First-principles data

With r²SCAN, we obtain for a Zn atom (bonded to 5 O; to 6 O without the defect; 2.47 Å from the defect) at an O vacancy (charge +2; the missing O was bonded to 1 In, 1 Ga and 2 Zn; nearest metals Ga at 2.4 Å, In at 2.5 Å, Zn at 2.5 Å, Zn at 2.8 Å and Ga at 3.2 Å) in amorphous InGaZnO4 of low density (5.53 g/cm³) (remark: not checked against measurements; a learned potential made the glass; without the cell's charged background, about 0.2 eV higher per unit of positive charge; with the core hole its sign may differ) an initial-state Zn 1s binding-energy shift (relative to its element's mean in the defect-free film) of -0.15 eV and an initial-state Zn 1s binding-energy shift (relative to the same atom without the defect) of 0.57 eV.